| Crystal | System | Method | Largest Cl–Nb–N bond angle [deg] |
|---|---|---|---|
| gaseous NbCl4(NCO)⁻ | doublet, anion of: tetrachloro(isocyanato)niobium | ωB97X-D3(BJ) | 124 |